r²SCAN+D3(BJ) run on MoLi3O3F3 in R3, neutral Li monovacancy (V_Li) (site 2 of 3), 40-site supercell finished: net magnetic moment of the simulation cell (spin only) = 1 μ_B, largest local magnetic moment (spin contribution) = 0.181 μ_B
PBEsol+SOC run on Ba3NiO4 (barium nickel oxide) in R-3c, B substitutional on Ni (B_Ni), 1 of 4 replaced finished: net magnetic moment of the simulation cell (spin only) = 4.984 μ_B, largest local magnetic moment (spin contribution) = 1.143 μ_B, maximum magnitude of the site-projected orbital moment = 0.435 μ_B